{"compound": "hexagonal Li6BeO4", "space_group": "P6_3mc, No. 186", "method": "r²SCAN, quasi-harmonic to first order", "thermal pressure coefficient αK_T at room temperature calculated with r²SCAN [MPa/K]": 4.69, "linear thermal expansion coefficient along the a axis at room temperature (r2SCAN) [10⁻⁶/K]": 15.8, "r2SCAN b-axis CTE at room temperature [10⁻⁶/K]": 15.8, "r²SCAN linear thermal expansion coefficient αc at room temperature [10⁻⁶/K]": 20.3}